With r2SCAN, we obtain for the (100) surface of Hg2Cd2ZnTe5 (space group I-4m2) a surface energy σ of 0.22 J m-2.

Calculations on the (101) surface plane of CsN2Ta (space group I-42d) with r2SCAN (remark: may be polar) yield a surface energy σ of 1.36 J m-2.

Calculations on the (0001) surface of Ge3Te4 (space group R-3m) with r2SCAN+D4 yield a surface energy σ of 0.15 J m-2.

Calculations on the (11-21) surface plane of BLaPt2 (space group P6222) with r2SCAN yield a surface energy σ of 1.33 J m-2.